Q: What does GLLB-SC give for GeSiO4 (C2) (+2.4% biaxial strain in the (001) plane, other dimensions held)?
A: The average electron effective mass is 0.65 m₀.

Q: What does PBE+U give for monoclinic NiSnNb2O8 (C2/m) (+0.5% biaxial strain in the (001) plane)?
A: The average electron effective mass is 1.71 m₀.

Q: What does PBEsol give for a sheet of W2Mo2S5Se3?
A: The average electron effective mass is 0.47 m₀.

Q: What does PBE give for monoclinic K3TaNb2O9 (Cm)?
A: The average electron effective mass is 0.50 m₀.